tetragonal BaGaAlTe₄ (space group P4/nbm, No. 125), (110) face, terminated by half a plane of Ba over Te, from the bulk band edges; r²SCAN+rVV10; VBM depth below vacuum: 4.05 eV
monoclinic SbS₂ (space group C2/m, No. 12), (311̄) face, terminated by S over Sb, from the bulk band edges; r²SCAN+rVV10; VBM depth below vacuum: 5.35 eV
orthorhombic Y₂CuO₄ (space group Cmce, No. 64), (311) face, terminated by half a plane of O over 2 O and O, from the bulk band edges; r2SCAN; VBM depth below vacuum: 5.50 eV
trigonal strontium magnesium tantalate (space group P3̄m1, No. 164), (0001) face, terminated by half a plane of Mg over SrO₃, from the bulk band edges; r2SCAN; VBM depth below vacuum: 4.29 eV
orthorhombic MnFeO(BO₃) (space group Pnma, No. 62), (110) face, terminated by half a plane of O over O, from the bulk band edges; r²SCAN+U; VBM depth below vacuum: 4.70 eV
monoclinic BaSr₅Te₆ (space group C2/m, No. 12), (111) face, terminated by Sr₂Te₂ over BaSrTe₂, from the bulk band edges; r²SCAN+rVV10; VBM depth below vacuum: 4.71 eV
monoclinic Mg₂Si₅N₈ (space group Cc, No. 9), (001) face, terminated by Si over N, from the bulk band edges; HSE06; VBM depth below vacuum: 6.36 eV
monoclinic Cu₃GaAl₂Se₆ (space group C2, No. 5), (112̄) face, terminated by 3 Se over 3 Al, 3 Se and Ga₂Al, from the bulk band edges; r2SCAN; VBM depth below vacuum: 5.31 eV